DFT results

Within r2SCAN+rVV10, a supported Pt_3 cluster on bare RuAl(110) (most stable configuration found, no reaction with the surface) (remark: this method missed its lab check; the program warned about an electronic state; the slab's magnetism may be an artefact) is found to have a −E_form per atom of the adsorbed cluster, relative to isolated adatoms (positive = stable) of 0.18 eV, an E_(N−1) + E_1 − E_N (adsorbed clusters and isolated adatom) of 0.56 eV, a formation energy per atom relative to the bulk metal of 0.09 eV and a per-atom atomisation energy of the adsorbed cluster into gas-phase atoms, leaving the clean slab of 6.02 eV.
a 3-atom Pd cluster on bare TaC(100) (lowest form found, unreacted with the surface) was studied in RPBE (remark: the same calculation in r2SCAN+rVV10 missed its lab check), where its −E_form per atom of the adsorbed cluster, relative to isolated adatoms (positive = stable) equals 0.27 eV, its E_(N−1) + E_1 − E_N (adsorbed clusters and isolated adatom) equals 0.39 eV and its per-atom atomisation energy of the adsorbed cluster into gas-phase atoms, leaving the clean slab equals 2.90 eV.
Within r2SCAN+rVV10, Nb_4 on clean Si(100)-p(2×2) with buckled dimers (most stable configuration found, no reaction with the surface) (remark: this method missed its lab check; an atom lies within the surface; the intact adatom is only metastable; the flat form isn't level) is found to have a −E_form per atom of the adsorbed cluster, relative to isolated adatoms (positive = stable) of 0.44 eV.
the Ru_2 cluster supported on bare rutile TiO2(110) (most stable configuration found, no reaction with the surface) was studied in rev-vdW-DF2 (remark: the same calculation in r2SCAN+rVV10 missed its lab check; the intact adatom is only metastable; depends on the slab's thickness), where its −E_form per atom of the adsorbed cluster, relative to isolated adatoms (positive = stable) equals 0.97 eV and its E_(N−1) + E_1 − E_N (adsorbed clusters and isolated adatom) equals 1.94 eV.